DFT results

Crystal; Case; Theory; Remark; Result
F-covered SiO2(0001) (α-quartz, 9.7 F/nm²); etch step (*O)2SiF2 + HF(g) + NH3(g) → (*O)SiF3 + *OH + NH3(g) (HF breaking the Si-O back bond, with NH3 as the proton's relay), periodic slab with a lateral area of 1.44 nm²; RPBE//r2SCAN+rVV10; "r2SCAN+rVV10 missed its lab check on barriers; a barrierless path may exist; a better way to the gas may need less; a higher saddle may lie on the way; the saddle covers only a later part of the step"; overall barrier (largest rise from any state to a later one, desorption included) 0.29 eV
InAlP2:Si (P-4m2, [Si] = 3.4×10²⁰ cm⁻³, 3.12% of In sites); non-SOC calculation, ordered alloy host at its undoped r2SCAN lattice constants, periodic neutral impurity array; r2SCAN; the same calculation in HSE06 missed its lab check; calculated change in the band gap (undoped host with as many electrons in jellium) -0.005 eV